Calculated properties

H-terminated Si(100)-(2×1) (one H per dimer atom), etch step H2O2(g) → H2O (near the surface, with no covalent bond to it) + O (on the site's own Si and its neighbour Si), with the surface's Si-Si parted (the first reaction of H2O2 near the Si-O back bond of (*O)(*Si)(*SiH)SiH; O inserted in one of its back bonds), 1.18 nm² surface cell; transition-state theory on HSE06-D3(BJ)//r2SCAN+rVV10 (remark: r2SCAN+rVV10 missed its lab check on barriers; another bond may react more easily); log₁₀[r(1 Torr, 25 °C)/s⁻¹] for reaction from the gas phase (r per free site) -8.1; log₁₀[r(1 Torr, 250 °C)/s⁻¹] for reaction from the gas phase (r per free site) -3.6; log₁₀[r(1 Torr, 600 °C)/s⁻¹] for reaction from the gas phase (r per free site) -1.0; log10 k (k in s⁻¹, reaction from the adsorbed state, 25 °C) -2.1; log10 k (k in s⁻¹, reaction from the adsorbed state, 250 °C) 4.1; log10 k (k in s⁻¹, reaction from the adsorbed state, 600 °C) 7.5
α-cristobalite SiO2(101) with 4.9 single silanols per nm², reaction B-O-H* + HfCl4 → B-O-HfCl3* + HCl (next cycle's ligand exchange; following O-H* + BCl3 → O-BCl2* + HCl and then O-BCl2* + H2O → O-BCl(OH)* + HCl and then O-BCl(OH)* + H2O → O-B(OH)2* + HCl; the grafted B is bonded to one O of the surface), 1.63 nm² cell; transition-state theory on HSE06-D3(BJ)//r2SCAN+rVV10 (remark: r2SCAN+rVV10 missed its lab check on barriers; the products lie above the transition state); log10 of the gas-surface reaction rate in s⁻¹ per free site at a reactant gas pressure of 1 Torr and 300 °C 4.3; log10 of the gas-surface reaction rate in s⁻¹ per free site at a reactant gas pressure of 1 Torr and 400 °C 3.8; log10 of the surface reaction rate constant in s⁻¹, starting from the adsorbed state, at 100 °C 4.6; log10 of the surface reaction rate constant in s⁻¹, starting from the adsorbed state, at 200 °C 6.4; log10 of the surface reaction rate constant in s⁻¹, starting from the adsorbed state, at 300 °C 7.5; log10 of the surface reaction rate constant in s⁻¹, starting from the adsorbed state, at 400 °C 8.4
Si0.5Ge0.5(001)-(2×1):H, with the reaction site excluded from the H coverage, reaction Si2H6(g) → SiH3* + SiH3* (dissociative adsorption) at the two atoms of one dimer (bare Si and bare Si), 2.46 nm² surface cell; transition-state theory on rev-vdW-DF2//r2SCAN+rVV10 (remark: r2SCAN+rVV10 missed its lab check on barriers; one random arrangement of the alloy); log10 of the gas-surface reaction rate in s⁻¹ per free site at a reactant gas pressure of 1 Torr and 400 °C 1.0; log10 of the gas-surface reaction rate in s⁻¹ per free site at a reactant gas pressure of 1 Torr and 600 °C 1.2; log10 of the gas-surface reaction rate in s⁻¹ per free site at a reactant gas pressure of 1 Torr and 800 °C 1.4; log10 of the gas-surface reaction rate in s⁻¹ per free site at a reactant gas pressure of 1 Torr and 1000 °C 1.5; log10 of the surface reaction rate constant in s⁻¹, starting from the adsorbed state, at 400 °C 8.7; log10 of the surface reaction rate constant in s⁻¹, starting from the adsorbed state, at 600 °C 9.4